Calculated properties

Crystal	Symmetry	Case	Theory	Remark	Theoretical energy gap [eV]	measured
LiCuGa2S4	No. 5	-	PBE0	-	3.75	-
GeSe2	No. 164	-	r2SCAN	-	0.00	GeSe2 (amorphous): optical gap = 2.2 eV (optical absorption)
NiSi2	Fm-3m	-2.4% biaxial strain in the (110) plane	LDA	-	0.00	-
4H-ZnS	No. 186	started as P63mc (form 2)	TASK	-	3.97	band gap = 3.85 eV (4H)
Sr2AlTaO6	No. 123	-	revPBE	-	1.14	-
SeS2	C2	C2 order with 67% unlike pairs	GW (G0W0@PBE)	-	2.21	-
NaAg2BiTe4	No. 121	-	B3LYP	doubtful: the run may have ended in a false, metastable or unconverged electronic or spin state	0.28	-
W3Mo2	No. 69	-3.6% biaxial strain in the (100) plane	PBEsol	-	0.00	-
As	-	2D form	PBE+D3	doubtful: it relaxed to a cell whose proportions differ from the given one's by over 8%	0.67	-
LuTaO4	No. 13	-	HSE06@PBE	-	6.30	-
GaAlTe2	-	2D form, +0.8% biaxial strain in its plane	PBEsol+SOC	-	1.56	-
SrCa3Zn2As4	No. 38	-	r2SCAN	-	0.62	-